DFT results

The etch step (*Ge)(*Si)(*SiH)GeH + Cl2(g) → (*Ge)(*SiH)GeHCl + *SiCl (Cl2 breaking the Ge-Si back bond) on H-terminated Si0.5Ge0.5(100)-(2×1) with one H per dimer atom (at the Ge initially bonded to H (1.54 Å), Si (2.40 Å), Si (2.46 Å) and Ge (2.44 Å), breaking its 2.40 Å bond, 1.22 nm² cell) was studied in r2SCAN+rVV10 (remark: not checked against measurements; one random arrangement of the alloy), where its product energy relative to the separated reactants equals -1.96 eV.
Within optB88-vdW//rev-vdW-DF2, the reaction Hf(N(CH3)2)3(Cp)* → Hf(cyclo[CCHCHCHCH])(N(CH3)2)3* + H* on Hf/N-terminated HfN(100) (remark: this method puts whole depositions too far uphill; an adsorbate's ring lies on the surface, and has nearly left its metal) is found to have a reaction energy for separately adsorbed reactants and products of -1.40 eV.
the reaction cyclo[CCHCHCHCH]* + O* → cyclo[CCCHCHCH]* + OH* on Ir(100) was studied in optB88-vdW//rev-vdW-DF2 (remark: not checked against measurements), where its reaction energy for separately adsorbed reactants and products equals -0.07 eV.
the CH3OH* → CH3O* + H* step on the (0001) facet of Ru precovered with 1.3 COD per nm² (1.59 nm² cell, cod: 1,5-cyclooctadiene) was studied in optB88-vdW//rev-vdW-DF2 (remark: not checked against measurements), where its reaction energy for separately adsorbed reactants and products equals -0.67 eV.
Within RPBE//rev-vdW-DF2, the decomposition of surface-bound ZrF2 to surface-bound ZrF and F on Si-terminated ZrSi2(021) (c < a < b) (remark: this method puts whole depositions too far uphill) is found to have a reaction energy for separately adsorbed reactants and products of 0.22 eV.
the step cyclo[C(CH3)(SiCl)CHCHCHCH]* → cyclo[C(CH3)(Si)CHCHCHCH]* + Cl* on silicon-terminated HfSi(210) (axes b < c < a) was studied in r2SCAN+rVV10//rev-vdW-DF2 (remark: not checked against measurements), where its reaction energy for separately adsorbed reactants and products equals 0.10 eV.
Within optB88-vdW//rev-vdW-DF2, *SiFI3 → *SiI3 + *F on the Co/Si-terminated CoSi2(110) facet (remark: not checked against measurements) is found to have a reaction energy for separately adsorbed reactants and products of -0.84 eV.
Within rev-vdW-DF2, the conversion of adsorbed Ru(C2H5)Cl(CO)3 and adsorbed hydrogen into adsorbed RuCl(CO)3 and adsorbed C2H6 on Al/Ru-terminated RuAl(110) (remark: this method puts whole depositions too far uphill; a ligand is bound by another atom than usual) is found to have a reaction energy for separately adsorbed reactants and products of -0.02 eV.